DFT results

Q: What does r2SCAN give for Lu2PdAg (space group P4/mmm)?
A: The V/N is 21 A^3/atom.

Q: What does r2SCAN give for NaLiSrSiO4 (space group I-4, No. 82)?
A: The effective mass of electrons is 0.45 m₀.

Q: What does PBEsol give for MgPd2Ga (space group P4/mmm, No. 123)?
A: The density of states within about 0.2 eV of the Fermi energy is 0.449 states/eV per atom and the Fermi-surface average of v_F is 6.389 10⁵ m/s.

Q: What does SCAN+rVV10 give for GaSb3SeTe5 (space group Pm, No. 6)?
A: The calculated energy band gap is 0.0 eV.

Q: What does r2SCAN give for SnPb5S2Te4 (space group Cm)?
A: The ⟨d_NN⟩ (Pb site, 6-fold coordination) is 3.209 angstrom.

Q: What does HSE06 give for CaTl2GeSe4 (space group I-42m)?
A: The calculated energy band gap is 1.4 eV.

Task: estimate the PBEsol result for Zr3TaC4 (space group Cmmm, No. 65).
Answer: intrinsic resistivity at 300 K 15 μΩ-cm

Task: estimate the optPBE-vdW result for KLa2FeO6 (space group R-3).
Answer: magnetization M 0.3 μB/atom

Q: What does optB86b-vdW give for BiInTe3 (space group P21/m) (remark: doubtful: it includes the strain energy of another functional's geometry)?
A: The formation energy from the elements is -0.2 eV/atom.

Q: What does r2SCAN+D4 give for BaAu3Si (space group I4mm, No. 107)?
A: The density of states within about 0.2 eV of the Fermi energy is 0.420 states/eV per atom.

Task: estimate the HSE06 result for Ag8Ge (space group I4/mmm, No. 139).
Answer: density of states within about 0.4 eV of the Fermi energy 0.234 states/eV per atom

Q: What does SG4 give for CsRbNa2S2 (space group P4mm, No. 99)?
A: The bulk elastic modulus is 22 GPa.

Task: estimate the PBEsol result for Rh2Ga2Ge (space group P-3m1, No. 164) (remark: without LO-TO splitting).
Answer: maximum zone-center phonon frequency (no LO-TO splitting) 235 cm-1

Q: What does PBEsol give for Hf2TiRh (space group P4/mmm, No. 123) (fixed Hf2MnRh cell) (remark: without LO-TO splitting)?
A: The maximum zone-center phonon frequency (no LO-TO splitting) is 277 cm-1.

Task: estimate the TPSSh result for InAlSb2 (space group P-4m2, No. 115).
Answer: calculated energy band gap 1.2 eV

Task: estimate the SCAN result for ScRhSi (space group P-62m, No. 189).
Answer: density of states within about 0.2 eV of the Fermi energy 0.334 states/eV per atom